Relaxed structures from a DFT study of Ru on Se's site in free-standing monolayer 2H-MoSe2

They can include metastable forms and reference structures, such as a clean host or a free molecule. Learned potentials proposed many of the starting structures, and made any amorphous part.

A slab (Mo36RuSe71, charge +2, net moment 4 μB), relaxed in r2SCAN+rVV10:
108
Lattice="19.822 0 0 -9.911 17.1663 0 0 0 19" pbc="T T F"
Se 0.004 1.908 7.745
Se 3.326 1.902 7.833
Se 16.502 1.907 7.839
Se -1.659 4.779 7.838
Se 1.659 4.789 7.832
Se -8.252 16.199 7.838
Se 8.251 16.197 7.838
Se 6.611 1.915 7.901
Se 9.914 1.914 7.914
Se 13.212 1.912 7.902
Se 4.964 4.773 7.898
Se 8.263 4.769 7.916
Se 11.561 4.772 7.917
Se 14.865 4.772 7.899
Se -3.313 7.628 7.905
Se 0.002 7.647 7.888
Se 3.313 7.628 7.901
Se 6.61 7.631 7.916
Se 9.914 7.631 7.921
Se 13.212 7.627 7.917
Se -4.958 10.489 7.917
Se -1.655 10.49 7.907
Se 1.654 10.494 7.907
Se 4.963 10.489 7.914
Se 8.263 10.486 7.917
Se 11.56 10.488 7.917
Se -6.612 13.343 7.905
Se -3.305 13.348 7.907
Se 3.304 13.345 7.906
Se 6.61 13.346 7.903
Se 9.914 13.348 7.899
Se 0.002 13.352 7.909
Se -4.939 16.205 7.888
Se -1.648 16.212 7.907
Se 1.646 16.215 7.906
Se 4.942 16.204 7.884
Mo 1.621 2.843 9.439
Mo -0.001 0.05 9.45
Mo 3.287 0.005 9.51
Mo 16.532 0.007 9.509
Mo -1.608 2.834 9.451
Mo 4.935 2.859 9.545
Mo 14.885 2.861 9.546
Mo -3.287 5.704 9.548
Mo -0.003 5.704 9.509
Mo 3.292 5.704 9.544
Mo -8.266 14.327 9.548
Mo 8.269 14.32 9.546
Mo 6.606 0.007 9.558
Mo 9.909 0.004 9.57
Mo 13.221 0.001 9.557
Mo 8.254 2.86 9.573
Mo 11.571 2.864 9.573
Mo 6.608 5.722 9.571
Mo 9.91 5.724 9.58
Mo 13.221 5.717 9.573
Mo -1.653 8.574 9.559
Mo 1.658 8.577 9.557
Mo 4.953 8.579 9.573
Mo 8.26 8.58 9.58
Mo 11.567 8.584 9.58
Mo 14.865 8.578 9.575
Mo -3.302 11.444 9.571
Mo -0.003 11.442 9.567
Mo 3.307 11.44 9.57
Mo 6.615 11.449 9.573
Mo 13.21 11.444 9.575
Mo 9.91 11.451 9.573
Mo -4.963 14.308 9.559
Mo -1.655 14.303 9.567
Mo 1.658 14.308 9.566
Mo 4.96 14.31 9.557
Se 3.222 1.897 11.17
Se 6.582 1.911 11.219
Se 9.914 1.909 11.231
Se 13.241 1.906 11.218
Se 16.599 1.898 11.17
Se -1.6 4.697 11.175
Se 1.602 4.702 11.169
Se 4.94 4.76 11.213
Se 8.255 4.764 11.236
Se 11.567 4.767 11.236
Se 14.887 4.758 11.217
Se -3.294 7.607 11.219
Se 0.003 7.602 11.197
Se 3.294 7.605 11.219
Se 6.602 7.626 11.236
Se 9.914 7.63 11.241
Se 13.22 7.623 11.237
Se -4.953 10.491 11.232
Se -1.651 10.479 11.226
Se 1.65 10.482 11.224
Se 4.959 10.491 11.231
Se 8.261 10.494 11.236
Se 11.56 10.497 11.238
Se -6.621 13.37 11.22
Se -3.312 13.357 11.226
Se 0.003 13.353 11.225
Se 3.312 13.353 11.224
Se 6.62 13.373 11.218
Se 9.913 13.374 11.217
Se -4.977 16.228 11.197
Se -1.659 16.214 11.224
Se 1.658 16.218 11.223
Se 4.981 16.227 11.199
Se -8.295 16.292 11.175
Se 8.291 16.286 11.17
Ru 0.026 1.919 11.255

A slab (Mo36RuSe71, charge +1, net moment 3 μB), relaxed in r2SCAN+rVV10:
108
Lattice="19.822 0 0 -9.911 17.1663 0 0 0 19" pbc="T T F"
Se 0.002 1.907 7.752
Se 3.325 1.905 7.842
Se 16.499 1.905 7.843
Se -1.66 4.786 7.843
Se 1.661 4.788 7.842
Se -8.247 16.196 7.843
Se 8.247 16.196 7.842
Se 6.614 1.914 7.912
Se 9.912 1.913 7.925
Se 13.21 1.914 7.912
Se 4.963 4.772 7.907
Se 8.263 4.771 7.926
Se 11.561 4.771 7.926
Se 14.861 4.772 7.907
Se -3.312 7.63 7.912
Se 0 7.649 7.895
Se 3.313 7.631 7.912
Se 6.612 7.63 7.926
Se 9.912 7.629 7.931
Se 13.211 7.63 7.926
Se -4.96 10.488 7.925
Se -1.655 10.493 7.917
Se 1.656 10.494 7.916
Se 4.961 10.488 7.925
Se 8.261 10.487 7.926
Se 11.562 10.487 7.926
Se -6.61 13.344 7.913
Se -3.303 13.347 7.917
Se 3.303 13.347 7.916
Se 6.611 13.344 7.912
Se 9.912 13.344 7.907
Se 0 13.352 7.92
Se -4.938 16.203 7.896
Se -1.647 16.214 7.917
Se 1.648 16.214 7.916
Se 4.939 16.203 7.895
Mo 1.618 2.841 9.449
Mo 0 0.042 9.451
Mo 3.291 0.008 9.515
Mo 16.532 0.008 9.514
Mo -1.614 2.839 9.451
Mo 0 5.707 9.514
Mo 6.603 0.005 9.566
Mo 9.912 0.003 9.578
Mo 13.22 0.005 9.565
Mo 4.936 2.859 9.552
Mo 8.255 2.863 9.581
Mo 11.569 2.863 9.581
Mo 14.888 2.859 9.552
Mo -3.291 5.705 9.553
Mo 3.293 5.706 9.552
Mo 6.605 5.72 9.58
Mo 9.912 5.722 9.588
Mo 13.219 5.72 9.58
Mo -1.653 8.577 9.566
Mo 1.654 8.577 9.565
Mo 4.956 8.578 9.581
Mo 8.26 8.583 9.588
Mo 11.563 8.583 9.588
Mo 14.868 8.578 9.582
Mo -3.306 11.443 9.579
Mo 0 11.441 9.575
Mo 3.307 11.443 9.578
Mo 6.612 11.447 9.581
Mo 9.912 11.448 9.58
Mo 13.211 11.447 9.582
Mo -8.267 14.324 9.553
Mo -4.962 14.307 9.566
Mo -1.654 14.307 9.576
Mo 1.655 14.307 9.575
Mo 4.962 14.307 9.565
Mo 8.268 14.324 9.552
Ru 0.007 1.909 11.244
Se 3.223 1.898 11.175
Se 6.583 1.91 11.224
Se 9.912 1.908 11.238
Se 13.241 1.909 11.224
Se 16.602 1.898 11.175
Se -1.601 4.701 11.175
Se 1.604 4.703 11.174
Se 4.938 4.758 11.22
Se 8.254 4.767 11.242
Se 11.569 4.767 11.242
Se 14.885 4.758 11.22
Se -3.292 7.606 11.224
Se 0.001 7.602 11.203
Se 3.294 7.607 11.224
Se 6.604 7.626 11.242
Se 9.912 7.629 11.248
Se 13.219 7.625 11.243
Se -4.956 10.49 11.238
Se -1.651 10.482 11.231
Se 1.652 10.482 11.23
Se 4.957 10.49 11.238
Se 8.261 10.496 11.242
Se 11.562 10.496 11.243
Se -6.621 13.372 11.225
Se -3.311 13.356 11.231
Se 0.001 13.351 11.232
Se 3.312 13.356 11.23
Se 6.622 13.372 11.224
Se 9.911 13.372 11.22
Se -4.979 16.226 11.204
Se -1.659 16.217 11.231
Se 1.66 16.217 11.231
Se 4.98 16.226 11.203
Se -8.292 16.289 11.176
Se 8.292 16.288 11.174

A slab (Mo36RuSe71, net moment 2 μB), relaxed in r2SCAN+rVV10:
108
Lattice="19.822 0 0 -9.911 17.1663 0 0 0 19" pbc="T T F"
Se 0.001 1.905 7.728
Se 3.319 1.907 7.813
Se 16.506 1.907 7.814
Se -1.659 4.785 7.814
Se 1.659 4.787 7.816
Se -8.25 16.196 7.816
Se 8.249 16.195 7.817
Se 6.609 1.914 7.891
Se 9.911 1.912 7.905
Se 13.214 1.913 7.89
Se 4.96 4.77 7.883
Se 8.261 4.769 7.907
Se 11.562 4.769 7.907
Se 14.863 4.77 7.885
Se -3.31 7.632 7.887
Se -0.001 7.647 7.869
Se 3.31 7.633 7.886
Se 6.61 7.628 7.905
Se 9.912 7.628 7.912
Se 13.212 7.629 7.906
Se -4.959 10.488 7.903
Se -1.655 10.495 7.892
Se 1.654 10.495 7.891
Se 4.959 10.488 7.901
Se 8.26 10.486 7.905
Se 11.562 10.487 7.906
Se -6.61 13.345 7.889
Se -3.302 13.347 7.893
Se 3.302 13.347 7.891
Se 6.608 13.343 7.885
Se 9.912 13.344 7.881
Se 0 13.352 7.895
Se -4.937 16.202 7.864
Se -1.647 16.214 7.893
Se 1.647 16.214 7.893
Se 4.939 16.204 7.866
Mo 0.002 0.052 9.416
Mo -1.613 2.84 9.419
Mo 1.611 2.836 9.415
Mo 3.297 0.003 9.487
Mo 6.602 0.001 9.54
Mo 13.219 0.002 9.54
Mo 16.529 0.005 9.487
Mo 4.929 2.858 9.528
Mo 14.894 2.857 9.527
Mo -3.29 5.706 9.524
Mo 0 5.707 9.488
Mo 3.292 5.708 9.523
Mo -1.652 8.579 9.54
Mo 1.652 8.579 9.539
Mo -8.268 14.324 9.525
Mo -4.96 14.309 9.539
Mo 4.96 14.308 9.538
Mo 8.266 14.32 9.522
Mo 9.911 0.001 9.555
Mo 8.253 2.86 9.56
Mo 11.57 2.861 9.56
Mo 6.601 5.718 9.558
Mo 9.911 5.72 9.568
Mo 13.221 5.718 9.558
Mo -4.952 8.578 9.559
Mo 4.953 8.579 9.557
Mo 8.259 8.582 9.566
Mo 11.564 8.582 9.567
Mo -6.61 11.449 9.559
Mo -3.304 11.443 9.554
Mo 0 11.442 9.55
Mo 3.305 11.444 9.553
Mo 6.609 11.448 9.556
Mo 9.911 11.45 9.557
Mo -1.653 14.306 9.551
Mo 1.654 14.306 9.55
Se 3.193 1.894 11.143
Se 16.627 1.898 11.146
Se -1.598 4.686 11.142
Se 1.6 4.689 11.136
Se -8.301 16.309 11.137
Se 8.301 16.298 11.134
Se 6.574 1.907 11.199
Se 9.911 1.906 11.215
Se 13.248 1.907 11.199
Se 4.93 4.755 11.195
Se 8.251 4.764 11.22
Se 11.572 4.764 11.22
Se 14.893 4.754 11.195
Se -3.288 7.604 11.198
Se 0 7.599 11.176
Se 3.289 7.605 11.197
Se 6.599 7.625 11.218
Se 9.911 7.629 11.225
Se 13.223 7.624 11.219
Se -4.954 10.491 11.214
Se -1.65 10.482 11.206
Se 1.651 10.482 11.205
Se 4.954 10.491 11.212
Se 8.259 10.498 11.218
Se 11.562 10.499 11.219
Se -6.623 13.378 11.198
Se -3.311 13.357 11.205
Se 0 13.352 11.207
Se 3.312 13.357 11.204
Se 6.621 13.376 11.196
Se 9.91 13.379 11.194
Se -4.98 16.227 11.178
Se -1.66 16.216 11.206
Se 1.661 16.216 11.206
Se 4.982 16.227 11.176
Ru 0.018 1.888 11.272

A slab (Mo36RuSe71), relaxed in r2SCAN+rVV10:
108
Lattice="19.822 0 0 -9.911 17.1663 0 0 0 19" pbc="T T F"
Se 1.67 4.91 7.714
Se 8.147 16.127 7.716
Se 0.043 1.883 7.802
Se 3.34 1.884 7.892
Se 6.609 1.916 7.941
Se 9.921 1.911 7.936
Se 13.237 1.913 7.92
Se 16.566 1.91 7.883
Se -1.63 4.725 7.883
Se 14.901 4.748 7.93
Se 4.985 4.772 7.872
Se 8.289 4.759 7.914
Se 11.595 4.757 7.931
Se -3.297 7.607 7.92
Se 6.628 7.63 7.88
Se 9.941 7.612 7.91
Se 13.241 7.607 7.931
Se -0.019 7.667 7.873
Se 3.316 7.684 7.851
Se -4.953 10.479 7.936
Se -1.676 10.508 7.916
Se 1.626 10.52 7.881
Se 4.942 10.498 7.866
Se 8.268 10.472 7.879
Se 11.586 10.468 7.914
Se -6.614 13.345 7.94
Se 6.567 13.314 7.851
Se 9.922 13.323 7.872
Se -3.333 13.369 7.948
Se -0.037 13.373 7.92
Se 3.266 13.359 7.881
Se -8.22 16.192 7.891
Se -1.682 16.23 7.949
Se 1.624 16.225 7.917
Se 4.914 16.21 7.874
Se -4.987 16.23 7.974
Mo 1.716 3.065 9.406
Mo 9.769 17.01 9.406
Mo -1.537 2.794 9.511
Mo 0.036 5.732 9.496
Mo 6.621 5.731 9.544
Mo 3.32 5.767 9.485
Mo 1.652 8.605 9.523
Mo 4.964 8.6 9.524
Mo 8.272 8.575 9.546
Mo 6.597 11.429 9.524
Mo 9.91 11.427 9.544
Mo 3.292 11.451 9.535
Mo 4.937 14.294 9.523
Mo 8.228 14.269 9.485
Mo 6.617 17.131 9.496
Mo 6.583 0.018 9.615
Mo 9.9 0.008 9.593
Mo 14.92 2.834 9.571
Mo 4.938 2.898 9.562
Mo 8.267 2.869 9.589
Mo 11.588 2.855 9.59
Mo -3.253 5.689 9.57
Mo 9.933 5.715 9.578
Mo 13.248 5.703 9.591
Mo -4.938 8.564 9.589
Mo -1.653 8.59 9.561
Mo 11.579 8.567 9.577
Mo -3.315 11.449 9.593
Mo 13.212 11.433 9.589
Mo -0.014 11.456 9.564
Mo -4.983 14.317 9.614
Mo -1.674 14.318 9.598
Mo 1.634 14.311 9.564
Mo 11.523 14.301 9.562
Mo 3.297 17.164 9.562
Mo 3.282 0.011 9.651
Ru 0.707 1.502 10.78
Se 6.585 1.949 11.243
Se 9.923 1.915 11.248
Se 13.261 1.892 11.233
Se 16.654 1.856 11.183
Se -1.54 4.677 11.182
Se 14.924 4.735 11.234
Se 1.668 4.827 11.161
Se 4.943 4.821 11.188
Se 8.261 4.786 11.228
Se 11.586 4.761 11.244
Se -3.268 7.597 11.232
Se 0.016 7.624 11.18
Se 3.309 7.649 11.17
Se 6.607 7.642 11.194
Se 9.914 7.627 11.225
Se 13.232 7.613 11.244
Se -4.956 10.476 11.247
Se -1.649 10.488 11.231
Se 1.652 10.493 11.2
Se 4.949 10.494 11.188
Se 8.248 10.484 11.194
Se 11.549 10.48 11.228
Se -6.654 13.349 11.243
Se 3.301 13.35 11.2
Se 6.593 13.337 11.171
Se 9.859 13.336 11.187
Se -0.005 13.354 11.233
Se 1.655 16.211 11.231
Se 4.969 16.202 11.18
Se 8.218 16.17 11.16
Se 3.26 1.961 11.286
Se -3.32 13.353 11.259
Se -8.328 16.221 11.285
Se -4.966 16.218 11.285
Se -1.661 16.226 11.259

A slab (Mo36RuSe71, net moment 4 μB), relaxed in r2SCAN+rVV10:
108
Lattice="19.822 0 0 -9.911 17.1663 0 0 0 19" pbc="T T F"
Se 0 1.939 7.763
Se 3.382 1.879 7.783
Se 16.441 1.878 7.784
Se -1.657 4.795 7.833
Se 1.659 4.795 7.833
Se 6.638 1.901 7.874
Se 9.912 1.904 7.89
Se 13.185 1.901 7.874
Se 4.969 4.778 7.879
Se 8.266 4.777 7.897
Se 11.557 4.777 7.897
Se 14.854 4.778 7.879
Se -3.314 7.63 7.903
Se 0.001 7.64 7.893
Se 3.315 7.63 7.903
Se 6.614 7.643 7.912
Se 9.912 7.645 7.916
Se 13.209 7.643 7.912
Se -4.964 10.493 7.92
Se -1.655 10.483 7.911
Se 1.656 10.483 7.911
Se 4.965 10.493 7.92
Se 8.265 10.505 7.924
Se 11.558 10.505 7.924
Se -3.302 13.336 7.904
Se 0.001 13.335 7.905
Se 3.303 13.336 7.904
Se -6.619 13.358 7.911
Se 6.62 13.359 7.911
Se 9.912 13.369 7.916
Se -8.266 16.227 7.86
Se -4.931 16.189 7.874
Se -1.642 16.196 7.889
Se 1.643 16.197 7.889
Se 4.932 16.189 7.874
Se 8.267 16.227 7.86
Mo 1.726 2.816 9.404
Mo 18.097 2.816 9.404
Mo 3.318 0.011 9.499
Mo 16.505 0.011 9.499
Mo 0.001 0.102 9.485
Mo 4.969 2.848 9.51
Mo 14.854 2.849 9.51
Mo 8.265 2.86 9.547
Mo 11.558 2.86 9.547
Mo 0.001 5.707 9.514
Mo 3.301 5.701 9.534
Mo 16.522 5.701 9.534
Mo -3.293 17.162 9.536
Mo 0.001 17.161 9.548
Mo 3.295 17.162 9.536
Mo 6.611 5.723 9.553
Mo 9.911 5.728 9.562
Mo 13.211 5.723 9.553
Mo -1.652 8.569 9.561
Mo 1.653 8.57 9.561
Mo 4.958 8.58 9.571
Mo 8.261 8.593 9.577
Mo 11.562 8.593 9.577
Mo 14.865 8.58 9.571
Mo -3.304 11.439 9.571
Mo 0.001 11.432 9.567
Mo 3.305 11.439 9.571
Mo -6.612 11.458 9.578
Mo 6.613 11.458 9.578
Mo 9.912 11.466 9.581
Mo -8.266 14.345 9.558
Mo -4.952 14.304 9.554
Mo -1.65 14.297 9.558
Mo 1.651 14.297 9.558
Mo 4.953 14.304 9.554
Mo 8.268 14.345 9.558
Se 3.289 1.891 11.157
Se 6.603 1.904 11.19
Se 9.911 1.903 11.205
Se 13.22 1.904 11.19
Se 16.533 1.892 11.158
Ru 0.002 2.141 11.206
Se -1.618 4.668 11.157
Se 1.619 4.668 11.157
Se 4.953 4.745 11.187
Se 14.871 4.745 11.187
Se 8.258 4.763 11.211
Se 11.565 4.763 11.212
Se -3.297 7.596 11.213
Se 0.001 7.594 11.201
Se 3.298 7.596 11.212
Se 6.607 7.622 11.225
Se 9.911 7.63 11.23
Se 13.216 7.622 11.225
Se -4.957 10.491 11.23
Se -1.651 10.474 11.224
Se 1.653 10.475 11.224
Se 4.958 10.491 11.23
Se 8.261 10.505 11.237
Se 11.562 10.505 11.237
Se 0.001 13.346 11.218
Se -6.616 13.386 11.22
Se -3.304 13.353 11.219
Se 3.305 13.353 11.219
Se 6.617 13.386 11.22
Se 9.911 13.396 11.224
Se -4.96 16.225 11.184
Se -1.653 16.212 11.206
Se 1.654 16.212 11.206
Se 4.961 16.225 11.184
Se -8.28 16.325 11.175
Se 8.282 16.325 11.175

A slab (Mo36RuSe71, charge +1, net moment 3 μB), relaxed in HSE06:
108
Lattice="19.6876 0 0 -9.8438 17.05 0 0 0 19" pbc="T T F"
Se 0 1.894 7.718
Se 3.296 1.898 7.804
Se 16.394 1.899 7.807
Se -1.651 4.744 7.807
Se 1.651 4.747 7.804
Se -8.2 16.089 7.804
Se 8.199 16.088 7.804
Se 6.564 1.903 7.873
Se 9.844 1.901 7.885
Se 13.124 1.903 7.873
Se 4.928 4.739 7.87
Se 8.206 4.74 7.887
Se 11.483 4.739 7.887
Se 14.761 4.739 7.871
Se -3.29 7.574 7.874
Se 0 7.59 7.855
Se 3.29 7.575 7.872
Se 6.567 7.578 7.887
Se 9.844 7.578 7.892
Se 13.121 7.577 7.888
Se -4.928 10.416 7.885
Se -1.645 10.42 7.874
Se 1.644 10.42 7.874
Se 4.927 10.416 7.884
Se 8.205 10.416 7.887
Se 11.483 10.415 7.887
Se -6.57 13.255 7.873
Se -3.283 13.257 7.874
Se -0.001 13.261 7.876
Se 3.282 13.257 7.874
Se 6.569 13.255 7.872
Se 9.844 13.254 7.87
Se -4.911 16.096 7.855
Se -1.638 16.106 7.874
Se 1.637 16.106 7.874
Se 4.91 16.096 7.855
Mo -0.001 0.049 9.406
Mo -1.595 2.815 9.41
Mo 1.598 2.818 9.405
Mo 3.26 0.012 9.467
Mo 6.556 0.005 9.517
Mo 9.844 0.003 9.529
Mo 13.132 0.005 9.517
Mo 16.427 0.012 9.468
Mo 4.899 2.841 9.508
Mo 8.197 2.844 9.534
Mo 11.49 2.844 9.535
Mo 14.789 2.841 9.509
Mo -3.269 5.663 9.51
Mo 0 5.659 9.468
Mo 3.269 5.664 9.508
Mo 6.559 5.681 9.535
Mo 9.844 5.683 9.542
Mo 13.129 5.681 9.536
Mo -1.642 8.516 9.517
Mo 1.642 8.516 9.517
Mo 4.921 8.519 9.534
Mo 8.203 8.525 9.542
Mo 11.485 8.525 9.542
Mo 14.767 8.518 9.535
Mo -3.284 11.365 9.529
Mo 0 11.363 9.525
Mo 3.283 11.365 9.529
Mo 6.567 11.37 9.534
Mo 9.844 11.371 9.535
Mo 13.12 11.37 9.535
Mo -8.215 14.229 9.508
Mo -4.93 14.211 9.517
Mo -1.644 14.21 9.525
Mo 1.644 14.21 9.525
Mo 4.929 14.211 9.516
Mo 8.214 14.228 9.508
Se 3.196 1.884 11.125
Se 16.491 1.883 11.125
Se -1.589 4.667 11.126
Se 1.59 4.668 11.124
Se 0 7.547 11.147
Se -4.949 16.119 11.146
Se 4.948 16.118 11.146
Se -8.237 16.182 11.125
Se 8.236 16.181 11.124
Se 6.537 1.896 11.17
Se 9.844 1.894 11.182
Se 13.151 1.895 11.171
Se 4.905 4.726 11.169
Se 8.198 4.734 11.189
Se 11.49 4.734 11.19
Se 14.783 4.726 11.17
Se -3.269 7.555 11.171
Se 3.27 7.555 11.17
Se 6.558 7.574 11.189
Se 9.844 7.578 11.194
Se 13.13 7.574 11.19
Se -4.922 10.419 11.183
Se -1.64 10.41 11.174
Se 1.64 10.41 11.173
Se 4.922 10.419 11.182
Se 8.204 10.425 11.189
Se 11.484 10.425 11.189
Se -6.577 13.283 11.17
Se -3.289 13.266 11.174
Se 0 13.261 11.173
Se 3.289 13.266 11.173
Se 6.576 13.282 11.17
Se 9.843 13.28 11.169
Se -1.649 16.107 11.173
Se 1.649 16.106 11.174
Ru 0.013 1.891 11.282

A slab (Mo36RuSe71, net moment 2 μB), relaxed in HSE06:
108
Lattice="19.6876 0 0 -9.8438 17.05 0 0 0 19" pbc="T T F"
Se 0.002 1.894 7.714
Se 3.294 1.898 7.787
Se 16.396 1.897 7.791
Se -1.647 4.743 7.791
Se 1.65 4.752 7.789
Se -0.002 7.592 7.839
Se -8.2 16.09 7.787
Se -4.908 16.095 7.835
Se 4.909 16.097 7.839
Se 8.194 16.087 7.789
Se 6.563 1.902 7.859
Se 9.844 1.899 7.873
Se 13.125 1.901 7.86
Se 4.927 4.738 7.852
Se 8.206 4.738 7.874
Se 11.485 4.738 7.876
Se 14.764 4.737 7.858
Se -3.287 7.574 7.861
Se 3.288 7.581 7.854
Se 6.567 7.578 7.872
Se 9.846 7.577 7.88
Se 13.124 7.577 7.876
Se -4.926 10.417 7.873
Se -1.645 10.422 7.861
Se 1.642 10.423 7.859
Se 4.925 10.418 7.868
Se 8.205 10.416 7.872
Se 11.485 10.416 7.874
Se -6.569 13.257 7.86
Se -3.281 13.257 7.861
Se -0.001 13.262 7.863
Se 3.279 13.258 7.859
Se 6.563 13.254 7.853
Se 9.845 13.256 7.852
Se -1.637 16.105 7.861
Se 1.636 16.105 7.861
Mo 0.001 0.045 9.386
Mo -1.601 2.818 9.395
Mo 1.602 2.818 9.387
Mo 3.269 0.007 9.45
Mo 6.556 0.003 9.501
Mo 9.844 0.001 9.516
Mo 13.13 0.002 9.503
Mo 16.421 0.008 9.454
Mo 4.898 2.841 9.491
Mo 8.197 2.842 9.521
Mo 11.491 2.842 9.522
Mo 14.79 2.838 9.493
Mo -3.266 5.663 9.494
Mo 0.001 5.667 9.454
Mo 3.273 5.672 9.486
Mo 6.558 5.68 9.518
Mo 9.845 5.682 9.529
Mo 13.132 5.68 9.522
Mo -4.918 8.519 9.522
Mo -1.64 8.52 9.503
Mo 1.641 8.52 9.5
Mo 4.92 8.521 9.516
Mo 8.203 8.525 9.526
Mo 11.486 8.525 9.529
Mo -6.566 11.372 9.521
Mo -3.282 11.367 9.516
Mo -0.001 11.365 9.511
Mo 3.282 11.367 9.513
Mo 6.565 11.371 9.516
Mo 9.844 11.372 9.518
Mo -8.214 14.231 9.491
Mo -4.928 14.213 9.502
Mo -1.644 14.21 9.512
Mo 1.642 14.21 9.511
Mo 4.926 14.211 9.5
Mo 8.209 14.222 9.486
Se 3.179 1.883 11.1
Se 16.505 1.886 11.106
Se -1.583 4.654 11.106
Se 1.594 4.665 11.093
Se 0.001 7.548 11.132
Se -4.949 16.119 11.132
Se 4.949 16.117 11.132
Se -8.245 16.199 11.101
Se 8.241 16.178 11.094
Se 6.532 1.895 11.153
Se 9.843 1.893 11.169
Se 13.155 1.893 11.155
Se 4.899 4.726 11.15
Se 8.196 4.733 11.173
Se 11.492 4.732 11.175
Se 14.79 4.722 11.154
Se -3.265 7.552 11.155
Se 3.268 7.556 11.151
Se 6.556 7.574 11.171
Se 9.844 7.578 11.179
Se 13.132 7.573 11.175
Se -4.921 10.421 11.169
Se -1.639 10.411 11.16
Se 1.64 10.411 11.157
Se 4.921 10.42 11.165
Se 8.203 10.428 11.171
Se 11.484 10.428 11.173
Se -6.578 13.288 11.154
Se -3.29 13.268 11.159
Se -0.001 13.261 11.16
Se 3.288 13.266 11.158
Se 6.575 13.283 11.151
Se 9.841 13.286 11.15
Se -1.65 16.107 11.159
Se 1.648 16.106 11.16
Ru 0.031 1.877 11.286

A slab (Mo36RuSe71), relaxed in HSE06:
108
Lattice="19.6876 0 0 -9.8438 17.05 0 0 0 19" pbc="T T F"
Se 1.659 4.875 7.723
Se 8.093 16.018 7.724
Se 0.045 1.869 7.824
Se 3.316 1.87 7.901
Se 6.563 1.903 7.943
Se 9.854 1.898 7.938
Se 13.148 1.901 7.923
Se 16.457 1.899 7.89
Se -1.619 4.69 7.89
Se 4.951 4.74 7.877
Se 8.233 4.727 7.915
Se 11.516 4.725 7.933
Se 14.8 4.716 7.934
Se -3.275 7.555 7.923
Se -0.019 7.615 7.876
Se 3.293 7.633 7.853
Se 6.583 7.579 7.88
Se 9.874 7.56 7.911
Se 13.151 7.555 7.932
Se -4.92 10.408 7.938
Se -1.666 10.437 7.917
Se 1.614 10.449 7.881
Se 4.908 10.428 7.866
Se 8.212 10.401 7.88
Se 11.507 10.398 7.915
Se 6.52 13.224 7.853
Se 9.855 13.234 7.876
Se -6.569 13.256 7.943
Se -0.037 13.283 7.92
Se 3.243 13.269 7.881
Se -8.164 16.083 7.9
Se 1.613 16.116 7.918
Se 4.881 16.101 7.876
Se -3.311 13.278 7.95
Se -4.954 16.121 7.977
Se -1.671 16.12 7.951
Mo 1.703 3.047 9.411
Mo 9.7 16.894 9.411
Mo -1.529 2.777 9.513
Mo 0.035 5.696 9.494
Mo 3.299 5.732 9.482
Mo 6.576 5.693 9.539
Mo 1.641 8.549 9.517
Mo 4.93 8.543 9.517
Mo 8.216 8.518 9.539
Mo 9.842 11.35 9.539
Mo 3.269 11.374 9.528
Mo 6.551 11.351 9.517
Mo 4.902 14.197 9.517
Mo 8.17 14.169 9.482
Mo 6.57 17.014 9.494
Mo 3.265 0.009 9.65
Mo 6.538 0.017 9.611
Mo 9.833 0.008 9.587
Mo 8.211 2.85 9.584
Mo 11.509 2.836 9.584
Mo 14.818 2.815 9.568
Mo 4.906 2.88 9.56
Mo -3.232 5.651 9.568
Mo 9.865 5.677 9.571
Mo 13.157 5.665 9.586
Mo -4.905 8.506 9.584
Mo -1.643 8.532 9.556
Mo 11.5 8.509 9.571
Mo -3.293 11.372 9.587
Mo -0.014 11.379 9.558
Mo 13.122 11.355 9.583
Mo -4.948 14.22 9.61
Mo -1.663 14.221 9.593
Mo 1.623 14.214 9.558
Mo 11.444 14.202 9.559
Mo 3.274 17.048 9.556
Ru 0.71 1.488 10.789
Se 16.537 1.842 11.174
Se 6.543 1.937 11.232
Se 9.856 1.902 11.235
Se 13.169 1.879 11.221
Se -1.53 4.649 11.174
Se 11.507 4.73 11.232
Se 14.821 4.704 11.224
Se 1.659 4.805 11.153
Se 4.91 4.792 11.176
Se 8.205 4.754 11.215
Se -3.246 7.547 11.22
Se 0.016 7.575 11.168
Se 3.287 7.601 11.158
Se 6.562 7.591 11.181
Se 9.846 7.576 11.211
Se 13.142 7.562 11.231
Se -4.923 10.405 11.235
Se -1.637 10.418 11.218
Se 1.641 10.424 11.186
Se 4.915 10.423 11.174
Se 8.191 10.413 11.181
Se 11.47 10.408 11.215
Se 6.546 13.244 11.158
Se 9.789 13.243 11.176
Se -6.609 13.256 11.232
Se -3.297 13.261 11.247
Se -0.005 13.264 11.22
Se 3.278 13.259 11.186
Se -1.649 16.116 11.247
Se 1.644 16.101 11.218
Se 4.933 16.09 11.168
Se 8.154 16.053 11.152
Se 3.244 1.949 11.275
Se -8.271 16.106 11.274
Se -4.928 16.106 11.277
